DFT results

A free-standing 2D crystal of MoW3Se8 was studied in DFT (PBE), where its CBM depth below vacuum equals 3.66 eV. Within DFT (PBE), a free-standing 2D crystal of InGaSSe (εyy = +4.8%, other strain components zero, y in-plane and ⊥ shortest lattice vector) (remark: doubtful) is found to have a CBM depth below vacuum of 5.00 eV.